Simulation summary

- TiZrS2Se2, two-dimensional crystal: HSE06 (remark: doubtful: the step to a band edge, which was taken from another method's bands, may not hold here) electron affinity χ 5.26 eV
- Fe2Th (space group Fd-3m), at 9 GPa: r2SCAN+rVV10 near-Fermi-level density of states (DOS, window half-width ≈ 0.2 eV) 1.035 states/eV per atom, spin polarization near the Fermi level -48.33 %, largest atomic spin magnetic moment 2.289 μB
- Hf2CdMgO6 (space group R3): SevenNet-l3i5+D3(BJ) (machine-learned potential) lowest zone-centre optic mode frequency (negative when imaginary) 106.3 cm^-1
- hcp Sc: PW91 near-Fermi-level density of states (DOS, window half-width ≈ 0.2 eV) 1.922 states/eV per atom, mean magnitude of the group velocity on the Fermi surface 2.441 10⁵ m/s
- AuK2P (space group Cmcm): PET-OMAD-S (machine-learned potential) formation energy from the elements -0.47 eV per atom
- ZrHf3O8 (space group Amm2), +3% uniaxial strain along [001], other dimensions held: PBEsol total (electronic + ionic) dielectric constant 120.3
- ScSbSe2Te, two-dimensional crystal, +2% biaxial strain in its plane: TPSS energy difference ΔE with respect to the unstrained lattice 5.225 meV per atom, avg. in-plane σ_2D (tension > 0) 1.593 N/m
- FeMoAs8 (space group P-31c): PBE formation energy from the elements -0.10 eV per atom